First-principles data

Compound	Symmetry	Case	experiment	Functional	Result
LiScSe2	Fd-3m	-	-	r²SCAN, of the electrons alone, at long wavelengths	Δn 0.000; RI 2.691
PClF2	P21/m	-	-	DFT-r2SCAN	atomic volume 22.0 Å^3/atom
CdBeGeSe4	I-4	-	-	r²SCAN with spin-orbit coupling	Rashba parameter at the conduction band minimum (r2SCAN) 0.02 eV Å; valley splitting at the valence band maximum (r2SCAN) 0.000 meV
RbKI2O4F4	P21	-	-	r²SCAN+rVV10	mass per unit volume 4.16 g/cm³; decomposition energy ΔEd (compound minus competing phases) 6 meV/atom; cohesive energy of the solid 3.22 eV/atom
NaPbLaSe3	Cmcm	-	-	DFT-HSE06	theoretical band gap Eg 1.71 eV
BaB2Se4	Cccm	temperature: 300, grain: 50	-	Boltzmann equation in PET-MAD, on a structure that the potential relaxed and DFT didn't	κC/(κP + κC) at 300 K (phonon BTE, ML potential) 4 %; MLIP-BTE ratio of four-phonon to total scattering for heat-conducting modes at T = 300 K 7 %; κ-weighted median phonon MFP (MLIP, BTE, 300 K) 14.2 nm; κl,avg (grain size 50 nm, 300 K, MLIP-BTE) 2.12 W/(m·K)
LiMgZnAl	F-43m	spin polarisation off	-	DFT-r2SCAN	atomic volume 16.0 Å^3/atom
KNbO3 (potassium niobium oxide)	Pnma	-	KNbO3 (Amm2): refractive index 2.3; KNbO3 (orthorhombic, Amm2): size of the birefringence 0.1789 (single crystal, at 532 nm)	PBEsol, of the electrons alone, at long wavelengths	RI 2.383; Δn 0.049
Pt2AlTaO8	Immm	-	-	DFT-r2SCAN	heat of formation -1.87 eV/atom
Tl2HfF6	F-43m	-	-	DFT-r2SCAN	net spin moment 0.00 μ_B/atom
In4Te3SeCl4	Pm	-	-	r²SCAN+rVV10	net spin moment 0.00 μ_B/atom
Sc2Os	I4/mmm	-	-	DFT-r2SCAN	atomic volume 20.2 Å^3/atom
CaCdIn6	Fm-3m	wavelength: 532, thickness: 10	-	PBEsol, from the optical spectrum	ωp,intra 7.50 eV
SrCdSn	Pnma	-	-	DFT-r2SCAN	net spin moment 0.00 μ_B/atom
BaHgTeSe	Cmc2_1	-	-	DFT-HSE06	theoretical band gap Eg 1.40 eV
wolframite-type scandium tantalate	-	-	-	DFT-r2SCAN	theoretical band gap Eg 4.67 eV
NaCu2S2	P-3m1	-	-	r²SCAN+rVV10	atomic volume 16.7 Å^3/atom
MgZrPt	F-43m	-	-	DFT-PBEsol	atomic volume 21.0 Å^3/atom
Na3TaTe4	I-43m	-	-	DFT-HSE06	theoretical min. direct gap 1.41 eV
Sr2InN	Cmcm	-	-	DFT-r2SCAN	net spin moment 0.00 μ_B/atom
TlCu2I3	Cmcm	-	-	DFT-HSE06	theoretical band gap Eg 2.88 eV
BiO(NO3) (bismuthyl nitrate)	Aem2	-	-	DFT-HSE06	theoretical band gap Eg 4.21 eV
ordered In0.5Ga0.5S	I4/mcm	-	-	r²SCAN+rVV10	heat of formation -0.65 eV/atom
LuSeF	Pmmn	-	-	r²SCAN+D4	lowest Γ-point optical vibrational wavenumber 56 cm⁻¹; max. Gamma-point phonon frequency (incl. LO/TO splitting) 435 cm⁻¹